DFT results

We ran r2SCAN + spin-orbit coupling on D022 Al3Hf in I4/mmm, No. 139 (TiAl3 prototype, Pearson symbol tI8) (remark: not checked against measurements) and found that its squared Drude plasma energy (along a) is 26.1 eV² and its squared Drude plasma energy (along c) is 22.2 eV². We ran RPBE on LuCd2 in P6/mmm (remark: not checked against measurements; the lattice has imaginary phonons at 295 K in one or more functionals) and found that its squared Drude plasma energy (along a) is 28.2 eV² and its squared Drude plasma energy (along c) is 46.5 eV². When AuAl in P21/m is calculated with r2SCAN + spin-orbit coupling (remark: not checked against measurements), the squared Drude plasma energy (xx, along a) is 24.2 eV², the squared Drude plasma energy (yy, along b) is 35.2 eV² and the squared Drude plasma energy (zz) is 60.0 eV². When B2 InPd is calculated with r2SCAN + spin-orbit coupling (remark: not checked against measurements), the squared Drude plasma energy is 63.6 eV².